First-principles data

Ta substituting for Al at the Σ9 (221)[1-10] symmetric tilt grain boundary in CsCl-type NiAl, substituting on the most open Al site, one solute atom per 0.74 nm² by r²SCAN (remark: not checked against measurements) => segregation energy E_seg (zero: solute substituting in bulk NiAl, negative: bound) -0.28 eV